Simulation summary

Compound	Symmetry	Functional	Remark	Result
tetragonal Y₅Co₂Pd	I4/mcm	DFT (r2SCAN)	-	abs(CQ) for Pd 92.4 MHz; highest zero-field quadrupole resonance frequency of the Pd nuclei 26.5 MHz
hexagonal ordered PdIn₀.₅Ga₀.₅	P6₃/mmc	DFT (r2SCAN)	metallic, and in good metals electrons carry most of the heat	Pugh's ratio B/G 2.82; longitudinal wave speed cL 4.43 km s⁻¹; shear-wave speed cs 2.17 km s⁻¹; vm 2.44 km s⁻¹; Debye temperature TD 282 K; theoretical minimum κL 0.73 W m⁻¹ K⁻¹